DFT results

tetragonal VNi14Zn [P4/mmm] by r2SCAN => distance between nearest nickel atoms 2.45 Å, nearest-neighbour Ni–Zn distance 2.48 Å, nearest-neighbour V–Ni distance 2.48 Å